{"compound": "ReCoNi12Zn2 intermetallic", "space_group": "P4/mmm", "method": "DFT-r2SCAN", "density [g/cc]": 10.21, "energy above the lowest-energy combination of other phases [meV atom⁻¹]": 20, "cohesion energy [eV/atom]": 4.50, "electronic density of states at the Fermi level N(E_F) [per eV per atom]": 0.59}
{"compound": "Cu2MoO6", "space_group": "P42/mnm", "system": "no spin", "method": "r2SCAN+U", "density [g/cc]": 5.73, "electronic density of states at the Fermi level N(E_F) [per eV per atom]": 0.144}
{"compound": "Ga6 O12 S1 Zn4", "space_group": "I-43m", "method": "DFT-r2SCAN", "density [g/cc]": 4.64, "energy above the lowest-energy combination of other phases [meV atom⁻¹]": 72, "cohesion energy [eV/atom]": 4.46}
{"compound": "Mg2InSbO6", "space_group": "R3", "method": "r2SCAN+rVV10", "density [g/cc]": 5.67, "energy above the lowest-energy combination of other phases [meV atom⁻¹]": 7, "cohesion energy [eV/atom]": 4.92, "experiment": "Mg2InSbO6 (rhombohedral Mg3TeO6 type, R-3): density 5.43 g/cm³ (X-ray density)"}
{"compound": "chalcopyrite AgAlS2", "space_group": "I-42d", "method": "DFT-r2SCAN", "density [g/cc]": 3.90, "energy above the lowest-energy combination of other phases [meV atom⁻¹]": -80, "cohesion energy [eV/atom]": 4.00, "experiment": "density 3.94 g/cm³ (chalcopyrite)"}
{"compound": "Hf3Co34Ga33 intermetallic", "space_group": "P4/m", "method": "DFT-r2SCAN", "density [g/cc]": 9.49, "energy above the lowest-energy combination of other phases [meV atom⁻¹]": 38, "cohesion energy [eV/atom]": 4.11, "electronic density of states at the Fermi level N(E_F) [per eV per atom]": 0.28}
{"compound": "scandium indium gallium nitride (ScIn2GaN4)", "space_group": "Pmn2_1", "method": "DFT-r2SCAN", "density [g/cc]": 5.88, "energy above the lowest-energy combination of other phases [meV atom⁻¹]": 100, "cohesion energy [eV/atom]": 4.51}
{"compound": "YAl3C3", "space_group": "P63/mmc", "method": "DFT-r2SCAN", "density [g/cc]": 3.91, "cohesion energy [eV/atom]": 5.83}